Simulation summary

ordered W0.5Mo0.5Se2, two-dimensional structure, uniaxial strain ε_xx = +1.5%, x ∥ shortest lattice vector; GLLB-SC; harmonic mean of the directional hole effective masses: 0.514 mₑ
HfZr2O6 in C2; TPSS (remark: doubtful); harmonic mean of the directional hole effective masses: 2.181 mₑ